Formula	Symmetry	System	Functional	Remark	Result
Fe3CoNi2 intermetallic	#47	at 2.5 gigapascals	GGA-PBE	-	density of states within about 0.2 eV of the Fermi energy 0.879 states/eV per atom; spin polarization around the Fermi energy -55.11 %; largest on-site spin moment 2.633 μB
AgGaSSe	#156	in the InGaSSe lattice	optB88-vdW	-	density of states within about 0.2 eV of the Fermi energy 0.395 states/eV per atom
manganese nickel silver germanide (MnNiAgGe)	#216	-	GGA-PBEsol	-	density of states within about 0.2 eV of the Fermi energy 0.465 states/eV per atom; mean Fermi speed 4.700 10⁵ m/s; spin polarization around the Fermi energy 1.11 %; largest on-site spin moment 3.607 μB
CoNiGeSi	#4	-	TPSS	-	density of states within about 0.2 eV of the Fermi energy 0.435 states/eV per atom
Co6Pd intermetallic	#12	(100) biaxial strain, ε = -3%	r2SCAN+rVV10	-	density of states within about 0.2 eV of the Fermi energy 0.838 states/eV per atom; spin polarization around the Fermi energy -71.39 %; largest on-site spin moment 1.926 μB
TiMoIr3Co3 intermetallic	#115	(001) biaxial strain, ε = +2%	GGA-PBEsol	-	density of states within about 0.2 eV of the Fermi energy 0.743 states/eV per atom; strain energy E_s 14.68 meV/atom; mean in-plane normal stress in the tension-positive convention 8.995 GPa
nickel silicide (NiSi)	#216	-	LAK	-	density of states within about 0.2 eV of the Fermi energy 0.478 states/eV per atom; mean Fermi speed 8.589 10⁵ m/s
CoNiAu2Sn4 intermetallic	#12	(001) biaxial strain, ε = -4.5%	WC	-	density of states within about 0.2 eV of the Fermi energy 0.478 states/eV per atom; strain energy E_s 37.98 meV/atom; mean in-plane normal stress in the tension-positive convention -7.094 GPa
NbMo2Al6 intermetallic	#21	-	r²SCAN	-	density of states within about 0.2 eV of the Fermi energy 0.772 states/eV per atom
fluorite-type Al2Cu	-	(001) biaxial strain, ε = -3%	r2SCAN+D4	-	density of states within about 0.2 eV of the Fermi energy 0.263 states/eV per atom; mean Fermi speed 11.44 10⁵ m/s; strain energy E_s 17.91 meV/atom; mean in-plane normal stress in the tension-positive convention -6.396 GPa
niobium phosphide (NbP)	#62	in the WP lattice	r²SCAN	-	density of states within about 0.2 eV of the Fermi energy 0.295 states/eV per atom
YGa3 intermetallic	#221	in the ScGa3 lattice	r²SCAN	-	density of states within about 0.2 eV of the Fermi energy 0.380 states/eV per atom
Lu4Se3S	Pm-3m	-	PW91	doubtful	density of states within about 0.2 eV of the Fermi energy 0.426 states/eV per atom
gallium germanide (Ga3Ge)	#194	-	r²SCAN	-	density of states within about 0.2 eV of the Fermi energy 0.436 states/eV per atom
SbFe3O6	R3	-	LDA	-	density of states within about 0.2 eV of the Fermi energy 0.716 states/eV per atom; spin polarization around the Fermi energy -21.78 %; largest on-site spin moment 3.288 μB
BTaSi2	R3m	at 8 GPa	rev-vdW-DF2	-	density of states within about 0.2 eV of the Fermi energy 0.360 states/eV per atom; mean Fermi speed 6.014 10⁵ m/s
BP	Fmm2	-	LDA	-	density of states within about 0.2 eV of the Fermi energy 0.041 states/eV per atom
PtPdGeSi	#6	(010) biaxial strain, ε = +3%	GGA-PBE	-	density of states within about 0.2 eV of the Fermi energy 0.270 states/eV per atom
AgZn	R-3m	-	rSCAN	-	density of states within about 0.2 eV of the Fermi energy 0.267 states/eV per atom
Hf2Ti2NbN5	Cm	-	r²SCAN	-	density of states within about 0.2 eV of the Fermi energy 0.294 states/eV per atom
hafnium niobium oxide (HfNbO4)	#166	uniaxial strain ∥ [0001]: +3.6%	GGA-PBE	-	density of states within about 0.2 eV of the Fermi energy 0.886 states/eV per atom; strain energy E_s 5.526 meV/atom; applied uniaxial stress (σ > 0 for tension) 5.508 GPa
Pd2GeSi	P4mm	+2.25% shear strain between [110] and [001]	revTPSS	-	density of states within about 0.2 eV of the Fermi energy 0.255 states/eV per atom; mean Fermi speed 7.192 10⁵ m/s
TiNbMo2 intermetallic	#12	-	revTPSS	-	density of states within about 0.2 eV of the Fermi energy 1.076 states/eV per atom; mean Fermi speed 4.588 10⁵ m/s
lithium palladium arsenide (LiPd2As)	#225	-	PW91+SOC	-	density of states within about 0.2 eV of the Fermi energy 0.517 states/eV per atom; mean Fermi speed 5.225 10⁵ m/s
Co3Pt2Ni3 intermetallic	#6	ε = +4.5% along [010], all other strain components zero	GGA-PBEsol	-	density of states within about 0.2 eV of the Fermi energy 1.260 states/eV per atom; spin polarization around the Fermi energy -72.02 %; largest on-site spin moment 1.842 μB; strain energy E_s 27.99 meV/atom; applied uniaxial stress (σ > 0 for tension) 15.36 GPa
hafnium titanium nitride (HfTiN)	#65	(001) biaxial strain, ε_∥ = +3%, ε_⊥ = 0	rVV10	-	density of states within about 0.2 eV of the Fermi energy 0.473 states/eV per atom
Cu2MgSiO4	#164	at 9 gigapascals	r2SCAN+D4	doubtful	density of states within about 0.2 eV of the Fermi energy 0.248 states/eV per atom
titanium niobium tungsten nitride (TiNbWN3)	#44	-	TPSS	-	density of states within about 0.2 eV of the Fermi energy 0.487 states/eV per atom
TaTiSi2	P21/m	-	LDA	-	density of states within about 0.2 eV of the Fermi energy 0.539 states/eV per atom
MgAuGa intermetallic	#189	(11-20) biaxial strain, ε = +2%	GGA-PBEsol	-	density of states within about 0.2 eV of the Fermi energy 0.298 states/eV per atom; strain energy E_s 5.299 meV/atom; mean in-plane normal stress in the tension-positive convention 2.634 GPa
Co3Au3Sn2 intermetallic	#160	at 6 gigapascals	GGA-PBEsol	-	density of states within about 0.2 eV of the Fermi energy 0.869 states/eV per atom; spin polarization around the Fermi energy -49.67 %; largest on-site spin moment 1.533 μB
CoSn intermetallic	#221	-	r²SCAN	-	density of states within about 0.2 eV of the Fermi energy 0.298 states/eV per atom; mean Fermi speed 6.421 10⁵ m/s; spin polarization around the Fermi energy 40.29 %; Hill shear modulus 15.90 GPa; modulus of elasticity (Hill average) 45.90 GPa; elastic stiffness c11 210.8 GPa